| Compound | Symmetry | Method | K$_{0}$ [GPa] | experiment |
|---|---|---|---|---|
| YZnSn | P63/mmc | r2SCAN+rVV10 | 68 | - |
| zirconium vanadium oxide ZrVO$_{3}$ | R3c, rhombohedral | r2SCAN+U | 174 | - |
| Na$_{6}$ScTa$_{3}$Si$_{6}$O$_{24}$ | P1, triclinic | r2SCAN meta-GGA | 106 | - |
| Zn$_{2}$GeSiAs$_{4}$ | I-4, tetragonal | r2SCAN meta-GGA | 73 | - |
| tantalum gallium carbide Ta$_{3}$GaC$_{2}$ | P6$_{3}$/mmc, hexagonal | r2SCAN meta-GGA | 244 | - |
| intermetallic Pd$_{2}$InAl | Fm-3m, cubic | r2SCAN meta-GGA | 152 | - |
| Sc4S3 | Cmmm | r2SCAN meta-GGA | 93 | - |
| intermetallic Fe$_{5}$Co$_{6}$Al | Immm, orthorhombic | r2SCAN meta-GGA | 201 | - |
| Tl$_{2}$GeO$_{3}$ | Cmc2$_{1}$, orthorhombic | r2SCAN meta-GGA | 19 | - |
| Cu3Mo2O9 | Pnma | r2SCAN+U | 52 | - |
| manganese fluoride Mn$_{7}$F$_{16}$ | C2/m, monoclinic | r2SCAN+U | 80 | - |
| BiSbO5 | P212121 | r2SCAN meta-GGA | 69 | - |
| olivine magnesium orthogermanate | - | r2SCAN meta-GGA | 123 | bulk modulus 120 GPa (olivine, single crystal, 298 K, adiabatic) |
| chromium niobium oxide Cr$_{2}$Nb$_{2}$O$_{11}$ | R-3m, rhombohedral | r2SCAN+U | 38 | - |
| SrPdTeO$_{6}$ | P312, trigonal | r2SCAN+rVV10 | 109 | - |
| magnesium hafnium nitride MgHf$_{4}$N$_{5}$ | I4/m, tetragonal | r2SCAN meta-GGA | 258 | - |